DFT results

compound; space group; system; functional; remark; result
o-hafnium oxide; Pca2₁, no. 29; silicon incorporated on the hafnium sublattice complexed with titanium incorporated on the hafnium sublattice (Si_Hf–Ti_Hf), charge -3, spin 3/2, about C1 symmetry, nucleus: O with 1 Si at 1.70 Å and 2 Hf at 2.09 to 2.23 Å, 3.18 Å from the atom with the most spin; PBEsol on HSE06 geometries; "a state with opposed spins is lower; the ground state is unsure; the electron may be partly the host's own; the sign means little, as η is near 1"; e²qQ/h for ¹⁷O 3.28 MHz
α-quartz SiO2; P3221; Hf on Si's site next to S on O's site, charge +3, spin 1/2, about C1 symmetry, nucleus: O with 1 S at 1.58 Å and 1 Si at 1.74 Å, 1.58 Å from the atom with the most spin; r2SCAN on HSE06 geometries; -; "e²qQ/h for ¹⁷O -9.61 MHz; site spin magnetisation (Voronoi-cell integration) 0.175 electrons"
hexagonal La2O3; P-3m1; F on O's site next to Ge on La's site, charge -1, spin 1/2, on the O site with 4 La at a mean 2.39 Å, about C1 symmetry, nucleus: O with 1 Ge at 1.93 Å and 3 La at 2.37 to 2.56 Å, 1.93 Å from the atom with the most spin; r2SCAN on HSE06 geometries; this charge is never the stable one; "e²qQ/h for ¹⁷O -2.68 MHz; site spin magnetisation (Voronoi-cell integration) 0.075 electrons"
alpha-Al2O3; R-3c; Cl on O's site next to Cl on O's site, charge +1, spin 1/2, about C1 symmetry, nucleus: O with 4 Al at 1.84 to 1.97 Å, 2.63 Å from the atom with the most spin; r2SCAN on HSE06 geometries; this charge is never the stable one; "e²qQ/h for ¹⁷O 1.93 MHz; site spin magnetisation (Voronoi-cell integration) 0.094 electrons"
monoclinic zirconia; -; nitrogen incorporated on the oxygen sublattice complexed with silicon incorporated on the zirconium sublattice (N_O–Si_Zr), charge 0, spin 1/2, on the O site with 4 Zr at a mean 2.21 Å, about C1 symmetry, nucleus: O with 3 Zr at 2.04 to 2.12 Å, 2.64 Å from the atom with the most spin; r2SCAN on HSE06 geometries; this charge is never the stable one; "e²qQ/h for ¹⁷O -1.23 MHz; site spin magnetisation (Voronoi-cell integration) 0.011 electrons"
B1 magnesium oxide; -; boron incorporated on the magnesium sublattice complexed with an oxygen vacancy (B_Mg–V_O), charge +2, spin 1/2, about Cs symmetry, nucleus: O with 6 Mg at 2.06 to 2.17 Å, 3.67 Å from the atom with the most spin, mean of 2 alike; r2SCAN on HSE06 geometries; -; "e²qQ/h for ¹⁷O -0.67 MHz; site spin magnetisation (Voronoi-cell integration) 0.020 electrons"
beta-gallium oxide; -; fluorine incorporated on the oxygen sublattice complexed with lithium incorporated on the gallium sublattice (F_O–Li_Ga), charge +2, spin 3/2, on the Ga site with 4 O at a mean 1.84 Å and the O site with 4 Ga at a mean 2.01 Å, about Cs symmetry, nucleus: O with 1 Li at 1.89 Å and 2 Ga at 1.89 to 2.02 Å, 2.99 Å from the atom with the most spin, mean of 2 alike; r2SCAN on HSE06 geometries; the ground state is unsure; "e²qQ/h for ¹⁷O -10.8 MHz; site spin magnetisation (Voronoi-cell integration) 0.750 electrons"
zircon-type hafnium silicate; -; titanium incorporated on the hafnium sublattice complexed with a silicon vacancy (Ti_Hf–V_Si), charge -3, spin 1/2, about Cs symmetry, nucleus: O with 2 Hf at 2.05 to 2.12 Å and 1 O at 2.21 Å, with the most spin; r2SCAN on HSE06 geometries; -; "e²qQ/h for ¹⁷O -14.0 MHz; site spin magnetisation (Voronoi-cell integration) 0.838 electrons"
HfZrO4; Pc; Rh on Hf's site, polar orthorhombic phase, Hf and Zr in alternate (001) planes, charge +1, spin 1, about C1 symmetry, nucleus: O with 1 Rh at 1.95 Å, 1 Hf at 2.07 Å and 1 Zr at 2.22 Å, 1.95 Å from the atom with the most spin; r2SCAN on HSE06 geometries; -; "e²qQ/h for ¹⁷O -6.12 MHz; site spin magnetisation (Voronoi-cell integration) 0.065 electrons"